crystal & symmetry & system & theory & Seebeck coefficient (1e+18 cm⁻³ doping, 300 K) [μV/K] & Seebeck coefficient (1e+19 cm⁻³ doping, 300 K) [μV/K] & Seebeck coefficient (1e+20 cm⁻³ doping, 300 K) [μV/K] & Seebeck coefficient (1e+21 cm⁻³ doping, 300 K) [μV/K] \\
\hline
InBF4 & Pnma & electrons & HSE06 + SOC & -522 & -326 & -145 & -48 \\